Relaxed structures from a DFT study of an O vacancy holding one H in amorphous In-La oxide (In:La = 5:1)

They can include metastable forms and reference structures, such as a clean host or a free molecule. Learned potentials proposed many of the starting structures, and made any amorphous part.

A periodic cell (In50La10O90), relaxed in r2SCAN:
150
Lattice="12.8158 0 0 0 12.8158 0 0 0 12.8158" pbc="T T T"
In 3.446 10.756 0.007
O 11.506 11.512 0.175
In 9.464 8.043 0.409
O 8.4 9.832 0.454
O 1.297 10.365 0.545
O 2.653 12.69 0.691
O 6.178 7.91 0.766
In 7.218 0.744 0.99
In 0.431 12.437 1.038
O 4.303 3.705 1.064
In 9.671 11.333 1.135
In 4.087 7.848 1.189
In 3.435 1.736 1.268
O 2.018 7.339 1.361
In 6.484 10.068 1.37
O 9.945 4.4 1.58
In 11.572 5.722 1.736
O 11.413 7.816 1.673
O 12.484 1.496 1.769
O 6.898 5.308 1.844
In 10.206 2.264 1.933
O 4.174 9.894 1.885
O 5.353 1.353 1.984
O 7.968 2.383 2.02
In 6.099 3.409 2.14
O 0.242 4.38 2.236
La 2.519 5.072 2.186
O 8.717 7.301 2.267
O 6.951 11.905 2.367
La 0.822 9.054 2.597
O 2.327 2.652 2.772
In 6.595 7.215 2.825
O 0.083 11.437 2.939
O 9.661 0.491 3.006
O 9.822 10.475 3.005
In 8.768 5.168 3.077
O 4.458 7.21 3.263
In 10.082 8.355 3.42
O 6.518 9.247 3.412
In 0.259 2.465 3.518
In 5.611 0.208 3.681
In 11.077 12.058 3.849
O 10.76 5.989 3.91
O 10.936 2.772 3.99
In 4.413 9.61 3.977
O 5.43 3.449 4.151
O 11.908 8.84 4.295
O 3.702 0.759 4.377
O 2.351 10.329 4.366
O 7.429 6.135 4.458
O 1.526 7.533 4.54
O 8.469 3.673 4.615
O 2.807 4.896 4.552
In 8.923 1.645 4.684
In 3.46 2.807 4.697
O 12.421 0.621 4.81
In 1.033 11.9 4.835
La 7.795 10.84 4.872
O 5.223 11.309 4.928
O 7.13 0.624 5.05
In 12.415 6.866 5.041
O 1.264 2.672 5.35
In 3.808 6.536 5.301
O 9.104 8.721 5.266
In 10.742 4.225 5.458
In 6.653 4.28 5.625
O 10.151 11.519 5.618
O 3.884 8.582 5.779
O 12.594 5.075 5.99
In 1.749 9.006 6.037
In 7.597 7.359 6.102
In 3.756 12.392 6.082
In 11.026 9.589 6.196
O 0.2 10.51 6.275
O 5.654 6.059 6.409
In 1.713 4.447 6.459
O 6.65 9.232 6.531
O 1.732 0.034 6.589
O 9.407 5.145 6.749
In 0.07 1.516 6.783
O 3.762 3.594 6.77
O 11.706 7.708 6.816
O 9.074 1.431 6.874
O 2.598 6.219 7.185
In 6.928 0.961 7.287
O 11.245 3.048 7.338
O 7.833 11.763 7.271
O 4.774 0.835 7.361
O 6.989 3.217 7.418
In 4.792 9.371 7.52
O 3.517 11.006 7.639
In 9.934 12.36 7.652
In 10.485 6.502 7.946
O 8.366 7.556 7.974
O 10.024 10.137 7.956
O 11.948 0.141 8.116
O 1.289 3.025 8.097
In 9.06 3.381 8.11
O 1.562 8.958 8.098
In 7.864 9.825 8.182
In 3.45 2.346 8.348
La 1.018 11.314 8.476
La 4.761 5.637 8.652
In 12.369 3.85 8.924
In 1.564 7.081 8.874
O 4.489 7.898 8.875
O 12.55 5.916 9.111
O 5.849 10.488 9.194
In 4.518 12.205 9.175
O 2.742 0.675 9.28
O 6.337 0.591 9.39
O 9.6 5.128 9.488
O 10.442 7.719 9.654
O 9.504 11.927 9.872
O 8.623 2.434 9.972
O 4.606 3.395 9.978
In 8.396 7.007 10.019
In 10.302 9.848 10.037
O 2.819 5.926 10.126
O 8.118 9.285 10.238
O 12.255 10.762 10.174
O 6.385 6.5 10.422
In 6.54 2.405 10.583
O 11.778 2.925 10.6
La 5.446 8.686 10.845
O 3.218 11.47 10.825
In 11.757 6.841 10.977
O 0.716 7.956 11.014
La 7.354 11.84 10.965
La 10.949 0.551 11.072
In 2.336 0.499 11.317
La 9.47 4.036 11.702
In 3.681 4.175 11.8
O 0.365 0.616 11.888
O 10.917 8.8 11.905
O 6.231 0.9 12.01
O 7.012 3.91 11.992
In 2.245 6.89 11.973
In 12.724 9.856 11.958
O 8.653 6.502 12.092
O 3.469 8.69 12.119
O 2.631 2.356 12.16
O 11.609 5.376 12.389
O 5.631 10.688 12.359
La 0.17 3.13 12.633
O 1.818 4.902 12.6
In 6.551 5.872 12.551
O 4.38 6.088 12.589
O 10.58 2.226 12.735
O 8.823 12.719 12.697

A periodic cell (HIn50La10O89, charge +1), relaxed in r2SCAN:
150
Lattice="12.8158 0 0 0 12.8158 0 0 0 12.8158" pbc="T T T"
O 11.513 11.498 0.171
In 9.473 8.042 0.408
O 8.415 9.834 0.436
O 1.309 10.353 0.526
O 2.657 12.68 0.659
O 6.195 7.904 0.751
In 7.229 0.733 0.966
In 0.438 12.434 1.011
O 4.298 3.701 1.052
In 9.682 11.328 1.137
In 3.429 1.727 1.244
In 4.102 7.842 1.161
O 2.032 7.343 1.345
In 6.494 10.07 1.335
O 9.948 4.392 1.582
O 12.469 1.49 1.744
In 11.567 5.725 1.729
O 11.426 7.828 1.701
O 6.903 5.306 1.845
O 4.207 9.896 1.846
O 5.353 1.344 1.933
In 10.21 2.247 1.906
O 7.976 2.352 2.034
In 6.109 3.4 2.095
La 2.516 5.066 2.149
O 0.24 4.379 2.215
O 8.74 7.294 2.269
O 6.952 11.906 2.358
La 0.842 9.062 2.579
O 2.31 2.638 2.741
In 6.613 7.228 2.811
O 0.118 11.441 2.923
O 9.685 0.459 2.995
O 9.803 10.455 3.018
In 8.768 5.162 3.077
O 4.475 7.238 3.248
In 10.097 8.343 3.444
O 6.562 9.267 3.39
In 0.241 2.472 3.485
In 5.593 0.242 3.648
In 11.11 12.033 3.84
O 10.784 6.003 3.916
In 4.452 9.622 3.935
O 10.916 2.772 3.982
O 5.413 3.361 4.108
O 3.656 0.722 4.334
O 11.914 8.873 4.321
O 2.405 10.352 4.334
O 2.802 4.891 4.517
O 7.425 6.148 4.454
In 8.928 1.663 4.639
O 8.437 3.677 4.601
O 1.56 7.565 4.555
In 3.423 2.786 4.66
O 12.432 0.614 4.788
La 7.784 10.933 4.796
In 1.128 11.974 4.77
O 5.257 11.323 4.907
O 7.144 0.605 5.008
In 12.451 6.883 5.041
H 9.103 8.52 5.076
O 1.24 2.688 5.317
In 3.761 6.555 5.259
In 10.766 4.231 5.451
In 6.599 4.199 5.592
O 10.177 11.425 5.595
O 3.956 8.593 5.751
O 12.6 5.102 6.015
In 1.848 9.062 6.031
In 3.787 12.394 6.068
In 7.425 7.222 6.181
In 11.248 9.675 6.258
O 0.326 10.582 6.255
In 1.721 4.444 6.441
O 5.617 5.995 6.382
O 6.753 9.221 6.437
O 1.773 0.079 6.571
O 3.762 3.571 6.726
O 9.414 5.128 6.738
O 9.088 1.417 6.834
In 0.076 1.514 6.758
O 11.656 7.718 6.781
O 2.598 6.226 7.161
O 7.857 11.753 7.213
O 4.8 0.833 7.342
In 6.95 0.951 7.275
O 11.256 3.039 7.318
O 6.991 3.19 7.394
In 4.876 9.406 7.465
O 3.539 10.992 7.605
In 9.947 12.36 7.627
In 10.493 6.482 7.935
O 8.389 7.561 7.921
O 10.06 10.119 7.92
O 11.964 0.12 8.076
O 1.302 3.025 8.076
In 9.063 3.375 8.086
O 1.539 8.97 8.075
In 7.906 9.828 8.144
In 3.453 2.335 8.317
La 1.072 11.357 8.49
La 4.728 5.629 8.649
In 1.529 7.09 8.841
O 4.601 7.902 8.787
In 12.381 3.841 8.903
O 12.532 5.913 9.087
O 5.887 10.493 9.134
In 4.54 12.204 9.158
O 2.754 0.663 9.256
O 6.357 0.579 9.371
O 9.581 5.133 9.474
O 10.443 7.717 9.632
O 9.516 11.918 9.829
O 8.621 2.438 9.948
O 4.604 3.386 9.961
In 8.403 7.007 10.002
In 10.321 9.842 10.019
O 2.822 5.979 10.083
O 8.134 9.279 10.197
O 12.269 10.759 10.153
O 6.399 6.491 10.406
In 6.546 2.401 10.568
O 11.778 2.925 10.579
La 5.456 8.678 10.804
O 3.223 11.461 10.789
La 7.373 11.831 10.948
In 11.751 6.838 10.968
O 0.711 7.951 10.991
La 10.952 0.546 11.06
In 2.346 0.497 11.297
La 9.468 4.038 11.685
In 3.7 4.161 11.795
O 0.37 0.607 11.86
In 2.249 6.895 11.947
O 10.925 8.787 11.895
In 12.732 9.848 11.939
O 6.25 0.887 11.983
O 7.002 3.892 12.008
O 2.632 2.352 12.141
O 8.661 6.506 12.081
O 3.485 8.684 12.088
O 5.646 10.679 12.315
O 11.605 5.378 12.384
In 6.564 5.872 12.539
La 0.17 3.133 12.607
O 1.826 4.903 12.559
O 4.391 6.082 12.564
O 10.575 2.227 12.709
O 8.841 12.708 12.684
In 3.456 10.747 12.789

A periodic cell (HIn50La10O89, charge +1), relaxed in HSE06:
150
Lattice="12.8158 0 0 0 12.8158 0 0 0 12.8158" pbc="T T T"
O 11.535 11.504 0.119
In 9.495 7.986 0.409
O 8.416 9.755 0.458
O 1.297 10.334 0.52
O 2.648 12.665 0.673
O 6.182 7.892 0.774
In 7.23 0.695 0.972
In 9.72 11.23 1.039
In 0.443 12.422 1.007
O 4.303 3.68 1.073
In 4.102 7.838 1.172
In 3.433 1.703 1.269
In 6.502 10.061 1.339
O 2.05 7.326 1.352
O 9.929 4.411 1.617
O 12.476 1.471 1.74
In 11.56 5.707 1.744
O 11.416 7.805 1.699
O 4.212 9.89 1.844
O 5.357 1.332 1.94
In 10.16 2.279 1.927
O 7.957 2.368 1.917
O 6.905 5.313 1.869
In 6.122 3.4 2.103
La 2.507 5.042 2.129
O 0.244 4.367 2.172
O 8.753 7.295 2.291
O 6.935 11.898 2.373
La 0.843 9.054 2.576
O 2.309 2.629 2.741
In 6.621 7.233 2.823
O 0.083 11.427 2.909
O 9.819 10.505 2.965
O 9.656 0.552 3.087
In 8.782 5.191 3.129
O 4.488 7.265 3.268
In 10.091 8.398 3.419
O 6.567 9.275 3.392
In 0.241 2.451 3.469
In 5.608 0.256 3.664
In 11.081 12.075 3.811
O 10.814 5.975 3.93
In 4.455 9.628 3.93
O 10.941 2.807 3.998
O 5.402 3.374 4.098
O 11.911 8.872 4.297
O 2.385 10.336 4.313
O 3.697 0.75 4.352
O 2.808 4.902 4.499
O 7.44 6.194 4.489
In 3.421 2.796 4.645
O 8.37 3.664 4.558
O 1.534 7.568 4.564
In 8.94 1.692 4.726
O 12.44 0.601 4.768
La 7.777 10.954 4.786
In 1.081 11.921 4.768
O 5.241 11.328 4.906
O 7.149 0.607 5.03
In 12.427 6.901 5.048
H 9.135 8.635 5.043
O 1.225 2.697 5.303
In 3.749 6.562 5.253
In 10.876 4.22 5.484
In 6.575 4.184 5.588
O 10.17 11.43 5.571
O 3.957 8.6 5.748
O 12.653 5.146 6.042
In 1.85 9.054 6.014
In 3.778 12.413 6.066
In 7.327 7.236 6.215
In 11.209 9.673 6.226
O 0.305 10.541 6.247
In 1.745 4.434 6.435
O 5.592 5.969 6.385
O 1.76 0.045 6.533
O 6.751 9.243 6.451
In 0.092 1.5 6.734
O 3.754 3.533 6.707
O 9.487 5.038 6.755
O 11.566 7.714 6.753
O 9.098 1.418 6.876
O 2.618 6.211 7.164
O 7.87 11.762 7.226
In 6.943 0.945 7.287
O 11.334 2.999 7.311
O 4.795 0.818 7.359
O 7.001 3.169 7.365
In 4.867 9.445 7.458
O 3.529 11.009 7.605
In 9.96 12.35 7.631
In 10.449 6.476 7.941
O 8.375 7.527 7.905
O 10.054 10.121 7.911
O 11.984 0.079 8.019
O 1.534 8.943 8.048
O 1.335 3.036 8.081
In 9.051 3.373 8.097
In 7.911 9.839 8.136
In 3.463 2.346 8.33
La 1.046 11.333 8.449
La 4.706 5.675 8.678
In 1.496 7.073 8.816
O 4.683 7.93 8.76
In 12.411 3.816 8.907
O 12.52 5.893 9.093
O 5.877 10.53 9.139
In 4.526 12.22 9.161
O 2.764 0.68 9.273
O 6.348 0.604 9.376
O 9.528 5.147 9.481
O 10.43 7.706 9.642
O 9.549 11.925 9.845
O 8.617 2.461 9.953
O 4.595 3.406 9.974
In 8.384 7.014 10.006
In 10.331 9.837 10.006
O 2.824 6.054 10.058
O 12.297 10.698 10.12
O 8.136 9.292 10.164
O 6.385 6.545 10.437
In 6.552 2.415 10.578
O 11.788 2.926 10.585
La 5.464 8.719 10.798
O 3.254 11.491 10.822
La 7.372 11.86 10.917
In 11.747 6.827 10.964
O 0.702 7.921 11.021
La 10.941 0.561 11.114
In 2.336 0.496 11.304
La 9.452 4.052 11.691
In 3.717 4.127 11.835
O 0.368 0.616 11.861
In 2.269 6.887 11.943
O 10.917 8.801 11.897
In 12.748 9.823 11.915
O 6.301 0.893 11.977
O 6.997 3.936 11.965
O 8.65 6.498 12.079
O 3.506 8.681 12.095
O 2.644 2.328 12.174
O 5.676 10.683 12.326
O 11.573 5.385 12.387
O 1.836 4.889 12.527
La 0.162 3.127 12.614
In 6.552 5.887 12.554
O 4.38 6.056 12.584
O 10.565 2.245 12.735
O 8.839 12.657 12.691
In 3.463 10.743 12.799

A periodic cell (In50La10O90), relaxed in HSE06:
150
Lattice="12.8158 0 0 0 12.8158 0 0 0 12.8158" pbc="T T T"
In 3.452 10.754 0.017
O 11.525 11.517 0.134
In 9.485 7.992 0.407
O 8.404 9.759 0.482
O 1.285 10.349 0.538
O 2.648 12.678 0.708
O 6.163 7.899 0.781
In 7.222 0.711 1.005
In 0.439 12.423 1.036
O 4.307 3.691 1.087
In 9.707 11.242 1.053
In 4.083 7.846 1.194
In 3.434 1.718 1.296
O 2.032 7.327 1.362
In 6.49 10.059 1.375
O 9.924 4.42 1.601
In 11.563 5.705 1.747
O 11.397 7.794 1.678
O 12.517 1.48 1.759
O 7.95 2.389 1.946
O 6.899 5.311 1.858
O 4.182 9.887 1.88
O 5.354 1.346 1.993
In 10.165 2.298 1.957
In 6.107 3.409 2.15
O 0.251 4.377 2.191
La 2.511 5.062 2.172
O 8.721 7.301 2.284
O 6.926 11.897 2.383
La 0.793 9.038 2.593
O 2.336 2.655 2.781
In 6.594 7.214 2.827
O 0.045 11.419 2.928
O 9.818 10.519 2.969
O 9.643 0.573 3.092
In 8.778 5.192 3.113
O 4.469 7.221 3.274
In 10.05 8.407 3.4
O 6.513 9.247 3.415
In 0.269 2.448 3.502
In 5.614 0.215 3.693
In 11.051 12.089 3.834
O 10.773 5.959 3.919
O 10.98 2.811 3.982
In 4.406 9.612 3.967
O 5.436 3.466 4.152
O 11.861 8.844 4.283
O 2.327 10.304 4.336
O 3.736 0.788 4.403
O 2.826 4.914 4.54
O 7.43 6.156 4.479
O 1.457 7.547 4.519
O 8.445 3.666 4.592
In 8.91 1.663 4.749
In 3.47 2.825 4.691
O 12.435 0.604 4.789
In 0.999 11.853 4.824
La 7.777 10.857 4.873
O 5.194 11.311 4.923
In 12.368 6.881 5.046
O 7.122 0.619 5.07
O 9.068 8.755 5.242
O 1.256 2.679 5.337
In 3.846 6.524 5.309
In 10.82 4.206 5.479
In 6.655 4.282 5.626
O 10.143 11.514 5.604
O 3.883 8.578 5.768
O 12.63 5.106 6.001
In 1.751 8.983 6.008
In 7.57 7.398 6.099
In 3.75 12.412 6.089
In 10.996 9.59 6.184
O 0.189 10.469 6.259
In 1.729 4.444 6.446
O 5.66 6.051 6.423
O 6.646 9.257 6.551
O 1.724 12.814 6.553
In 0.088 1.503 6.756
O 3.754 3.572 6.758
O 9.47 5.068 6.767
O 11.624 7.699 6.802
O 9.082 1.428 6.9
O 2.614 6.212 7.176
In 6.923 0.96 7.302
O 11.306 3.011 7.333
O 7.844 11.776 7.285
O 4.773 0.827 7.378
O 7.008 3.198 7.389
In 4.781 9.399 7.509
O 3.514 11.02 7.644
In 9.946 12.353 7.65
In 10.449 6.49 7.959
O 8.369 7.533 7.956
O 10.016 10.14 7.954
O 11.969 0.1 8.052
O 1.315 3.035 8.094
In 9.055 3.377 8.117
O 1.549 8.928 8.06
In 7.864 9.844 8.183
In 3.462 2.364 8.361
La 0.991 11.282 8.426
La 4.746 5.69 8.684
In 1.531 7.062 8.842
In 12.395 3.819 8.926
O 4.543 7.936 8.864
O 12.539 5.891 9.116
O 5.846 10.525 9.204
In 4.509 12.221 9.181
O 2.766 0.701 9.303
O 6.329 0.617 9.399
O 9.554 5.14 9.498
O 10.434 7.709 9.669
O 9.536 11.935 9.891
O 8.621 2.457 9.977
O 4.601 3.419 9.995
In 8.381 7.016 10.017
In 10.31 9.845 10.029
O 2.815 5.994 10.094
O 12.283 10.704 10.14
O 8.122 9.297 10.212
O 6.378 6.553 10.441
In 6.55 2.421 10.595
O 11.788 2.923 10.608
La 5.456 8.73 10.843
O 3.25 11.502 10.859
La 7.355 11.874 10.942
In 11.757 6.829 10.973
O 0.707 7.931 11.04
La 10.94 0.564 11.131
In 2.329 0.5 11.325
La 9.461 4.05 11.706
In 3.699 4.143 11.842
O 0.365 0.617 11.886
O 10.912 8.818 11.911
In 12.742 9.835 11.932
O 6.291 0.911 12.009
O 7.014 3.951 11.956
In 2.267 6.884 11.961
O 8.642 6.498 12.086
O 3.488 8.69 12.123
O 2.641 2.334 12.195
O 11.581 5.386 12.392
O 5.66 10.695 12.37
La 0.168 3.126 12.642
O 1.831 4.892 12.568
In 6.543 5.887 12.559
O 4.375 6.066 12.596
O 8.823 12.672 12.716
O 10.574 2.242 12.768

A periodic cell (HIn50La10O89, charge -1), relaxed in r2SCAN:
150
Lattice="12.8158 0 0 0 12.8158 0 0 0 12.8158" pbc="T T T"
In 8.951 8.136 0.019
In 3.378 10.718 0.021
O 8.284 10.049 0.32
O 11.414 11.492 0.345
O 1.257 10.371 0.578
O 6.294 7.93 0.712
O 2.652 12.683 0.729
In 7.179 0.881 0.97
O 4.281 3.705 1.085
In 0.411 12.422 1.083
In 4.174 7.792 1.213
In 9.521 11.513 1.237
In 3.431 1.735 1.285
O 2.105 7.322 1.427
In 6.398 10.149 1.362
O 9.922 4.414 1.534
In 11.562 5.758 1.638
O 11.787 7.835 1.749
O 12.47 1.506 1.779
In 10.222 2.293 1.923
O 6.91 5.342 1.868
O 4.176 9.862 1.893
O 5.343 1.393 2.045
O 8.826 7.299 1.955
O 7.95 2.402 2.186
In 6.056 3.464 2.202
O 0.203 4.375 2.234
La 2.472 5.059 2.224
O 6.979 11.978 2.28
La 0.904 9.07 2.641
O 2.318 2.621 2.814
O 9.714 0.474 2.948
In 6.728 7.286 2.862
O 9.769 10.527 3.011
O 0.122 11.464 2.986
In 8.784 5.193 3.064
In 10.159 8.429 3.132
O 4.571 7.249 3.305
O 6.543 9.316 3.36
In 0.225 2.476 3.524
In 5.655 0.171 3.695
O 10.783 5.954 3.792
In 11.107 12.04 3.878
O 10.891 2.777 3.981
In 4.422 9.577 4.016
O 5.414 3.481 4.205
O 11.814 8.909 4.306
O 3.744 0.746 4.418
O 2.42 10.357 4.392
O 7.518 6.223 4.518
O 1.492 7.528 4.489
H 8.909 8.406 4.466
In 8.91 1.651 4.624
O 2.789 4.906 4.585
In 3.431 2.798 4.742
O 8.536 3.728 4.723
O 12.428 0.639 4.829
In 1.124 11.967 4.828
In 12.367 6.893 4.896
La 7.848 10.666 4.989
O 5.288 11.275 4.951
O 7.169 0.592 5.059
O 1.209 2.758 5.35
In 3.874 6.497 5.316
In 10.669 4.294 5.423
In 6.674 4.315 5.637
O 10.13 11.497 5.616
O 3.788 8.531 5.787
O 12.488 5.196 6.089
In 1.649 8.943 6.064
In 3.776 12.354 6.111
O 0.285 10.567 6.183
In 11.106 9.602 6.257
In 7.916 7.2 6.447
In 1.639 4.506 6.492
O 5.617 5.958 6.45
O 1.755 0.11 6.614
O 9.557 5.697 6.582
O 6.509 9.022 6.636
O 9.074 9.023 6.749
In 0.082 1.568 6.787
O 3.696 3.572 6.799
O 12.118 7.824 6.764
O 9.082 1.363 6.872
O 11.185 3.088 7.206
O 2.618 6.207 7.214
In 6.93 0.933 7.293
O 7.879 11.751 7.271
O 4.782 0.837 7.373
O 7.093 3.216 7.408
In 4.643 9.277 7.56
O 3.509 11.005 7.666
In 10.023 12.358 7.657
In 11.049 6.416 7.852
O 1.196 3.079 8.107
In 9.141 3.198 8.11
O 11.1 10.522 8.102
O 11.941 0.36 8.233
O 1.577 8.994 8.153
In 7.674 9.914 8.179
In 3.366 2.315 8.345
La 0.746 11.263 8.48
La 4.746 5.562 8.661
In 1.754 7.131 8.941
In 12.221 3.824 8.971
O 4.226 7.853 8.953
O 10.153 4.778 9.245
O 12.738 5.919 9.166
O 5.791 10.433 9.24
In 4.468 12.18 9.206
O 2.729 0.684 9.333
O 6.334 0.533 9.402
O 10.422 7.654 9.43
In 8.244 6.936 9.563
O 9.417 11.829 9.824
In 10.349 9.814 9.911
O 8.575 2.409 9.988
O 4.585 3.377 9.989
O 8.159 9.165 10.09
O 2.836 5.881 10.269
O 6.219 6.434 10.401
O 12.208 10.882 10.464
In 6.491 2.369 10.587
O 11.83 2.758 10.625
In 11.673 6.857 10.93
La 5.343 8.616 10.859
O 3.202 11.465 10.861
La 7.319 11.811 11.037
La 10.973 0.441 11.088
O 0.609 7.985 11.169
In 2.309 0.477 11.355
La 9.516 3.992 11.619
O 8.578 6.445 11.718
In 3.62 4.211 11.8
O 10.733 8.706 11.844
O 0.351 0.592 11.97
O 6.134 0.887 12.024
O 7.053 3.824 12.036
In 2.144 6.904 12.075
O 2.615 2.357 12.175
O 3.436 8.647 12.165
In 12.523 9.792 12.173
O 11.579 5.351 12.313
O 5.549 10.652 12.329
In 6.547 5.795 12.491
La 0.161 3.087 12.642
O 8.781 0.025 12.665
O 10.56 2.223 12.729
O 1.78 4.901 12.671
O 4.414 6.071 12.67

A periodic cell (HIn50La10O89, charge -1), relaxed in HSE06:
150
Lattice="12.8158 0 0 0 12.8158 0 0 0 12.8158" pbc="T T T"
In 9.016 8.105 0.044
In 3.392 10.727 0.04
O 8.289 9.989 0.328
O 11.444 11.499 0.297
O 1.258 10.362 0.584
O 6.263 7.914 0.741
O 2.656 12.676 0.748
In 7.182 0.834 0.985
O 4.288 3.694 1.101
In 0.427 12.413 1.09
In 4.163 7.792 1.222
In 9.563 11.435 1.16
In 3.436 1.723 1.312
O 2.109 7.309 1.424
In 6.409 10.131 1.363
O 9.915 4.429 1.561
In 11.558 5.741 1.658
O 12.502 1.491 1.775
O 11.762 7.809 1.771
In 10.181 2.314 1.943
O 6.91 5.347 1.886
O 4.187 9.858 1.892
O 8.825 7.303 1.97
O 5.348 1.384 2.051
O 7.936 2.42 2.074
In 6.07 3.46 2.198
O 0.213 4.37 2.2
La 2.467 5.045 2.206
O 6.95 11.962 2.29
La 0.86 9.043 2.634
O 2.327 2.628 2.817
In 6.719 7.283 2.875
O 9.694 0.535 3.024
O 9.793 10.547 2.964
O 0.089 11.443 2.98
In 8.784 5.215 3.082
In 10.147 8.442 3.141
O 4.576 7.252 3.313
O 6.541 9.312 3.364
In 0.229 2.468 3.514
In 5.668 0.175 3.708
O 10.773 5.947 3.821
In 11.081 12.056 3.867
O 10.929 2.806 3.978
In 4.421 9.583 4.004
O 5.43 3.5 4.197
O 11.792 8.896 4.314
O 3.785 0.775 4.436
H 8.896 8.456 4.446
O 2.406 10.346 4.376
O 7.531 6.245 4.541
O 1.437 7.545 4.488
O 2.811 4.919 4.568
In 8.936 1.643 4.701
In 3.45 2.813 4.726
O 8.533 3.708 4.685
O 12.428 0.621 4.818
In 1.082 11.923 4.824
In 12.336 6.898 4.934
O 5.265 11.278 4.947
La 7.833 10.654 4.996
O 7.17 0.601 5.075
O 1.218 2.742 5.331
In 3.913 6.478 5.323
In 10.694 4.292 5.425
In 6.694 4.303 5.631
O 10.117 11.477 5.601
O 3.799 8.518 5.766
O 12.52 5.173 6.05
In 1.684 8.953 6.021
In 3.767 12.375 6.11
O 0.263 10.519 6.171
In 11.066 9.58 6.251
In 1.65 4.489 6.467
O 5.632 5.93 6.468
In 7.892 7.175 6.495
O 1.743 0.065 6.583
O 9.511 5.594 6.629
O 6.492 9.044 6.634
O 9.028 9.014 6.713
In 0.1 1.562 6.763
O 3.681 3.546 6.779
O 11.966 7.77 6.785
O 9.099 1.352 6.888
O 11.191 3.084 7.213
O 2.633 6.18 7.21
In 6.931 0.933 7.297
O 7.891 11.757 7.284
O 4.785 0.824 7.386
O 7.122 3.187 7.371
In 4.638 9.304 7.533
O 3.512 11.015 7.662
In 10.027 12.348 7.653
In 10.959 6.38 7.91
O 1.193 3.076 8.09
In 9.146 3.216 8.104
O 1.551 8.949 8.098
O 11.059 10.501 8.092
O 11.962 0.324 8.162
In 7.659 9.921 8.159
In 3.386 2.34 8.353
La 0.698 11.23 8.427
La 4.732 5.633 8.701
In 1.69 7.096 8.89
O 4.281 7.899 8.932
In 12.227 3.799 8.974
O 12.706 5.905 9.165
O 5.8 10.479 9.247
In 4.467 12.199 9.198
O 10.174 4.746 9.27
O 6.336 0.566 9.404
O 2.776 0.725 9.362
O 10.406 7.646 9.482
In 8.212 6.994 9.592
O 9.456 11.862 9.849
In 10.345 9.825 9.921
O 8.567 2.455 9.983
O 4.583 3.418 10.002
O 8.175 9.212 10.053
O 2.821 5.949 10.233
O 6.211 6.524 10.428
O 12.229 10.857 10.425
In 6.505 2.4 10.589
O 11.859 2.738 10.633
In 11.683 6.856 10.948
La 5.325 8.684 10.852
O 3.241 11.496 10.89
La 7.323 11.85 11.006
La 10.986 0.447 11.133
O 0.609 7.97 11.193
In 2.317 0.48 11.365
La 9.508 4.001 11.628
O 8.57 6.467 11.721
In 3.635 4.184 11.835
O 10.758 8.733 11.858
O 0.368 0.582 11.975
O 6.198 0.912 12.015
O 7.05 3.9 11.977
In 2.172 6.9 12.059
In 12.571 9.799 12.13
O 2.628 2.339 12.209
O 3.445 8.659 12.178
O 11.555 5.359 12.324
O 5.577 10.671 12.343
In 6.533 5.839 12.499
O 1.791 4.893 12.637
La 0.161 3.076 12.653
O 4.395 6.054 12.674
O 8.791 12.802 12.679
O 10.562 2.239 12.756
